Simulation summary

HSE06 on r2SCAN geometries gives interstitial La at the Frank partial of interstitial type in Si (space group Fd-3m) (Burgers vector 1/3⟨111⟩, line along ⟨110⟩, fault plane (111), core structure: 5/7 ring, with every atom fourfold, one defect per 15.4 Å of line) (remark: the same calculation in r2SCAN missed its lab check) a defect–dislocation interaction energy at defect charge q = +1, with attraction counted as positive of 3.64 eV and a defect–dislocation interaction energy at defect charge q = 0, with attraction counted as positive of 3.59 eV.

HSE06 on r2SCAN geometries predicts that As on Ga's site at the Ga core of the 30° Shockley partial in GaAs (space group F-43m) (Burgers vector 1/6⟨112⟩, line along ⟨110⟩, glide plane (111), core structure: glide set, with its core atoms paired along the line, one defect per 16.0 Å of line) (remark: the same calculation in r2SCAN missed its lab check in Si; includes the potential of a charged line, which depends on the cell) has a defect–dislocation binding energy at midgap E_F, q = +2 at the core and q = +1 in the bulk, positive for attraction of 1.51 eV, a defect–dislocation interaction energy at defect charge q = +2, with attraction counted as positive of 1.69 eV and a defect–dislocation interaction energy at defect charge q = +1, with attraction counted as positive of 1.29 eV.